First-principles data

## TiSnSe4O12 in P-1
PBE results
remark: doubtful: it includes the strain energy of another functional's geometry
energy of mixing from TiSe2O6 and SnSe2O6 in the P21/c structure: 0.492 meV/atom